Computed values

4H-SiC:Bi (P63mc, [Bi] = 1.0×10²¹ cm⁻³, 2.08% of Si sites), periodic supercell, dopant charge state q = 0, k site next to 4 C, undoped r2SCAN cell parameters, site point group 3m, SOC not included by LAK on r2SCAN geometries (remark: not checked against measurements; another form is close in energy, and other methods may prefer it) -> mean energy of the minority-spin Bi s level in the conduction band (above the valence band edge) 3.14 eV, bottom of the minority-spin Bi s level in the conduction band (above the valence band edge) 2.89 eV, top of the minority-spin Bi s level in the conduction band (above the valence band edge) 3.34 eV, filling of the minority-spin Bi s level in the conduction band 5.0 %, share on Bi of the minority-spin Bi s level in the conduction band 29 %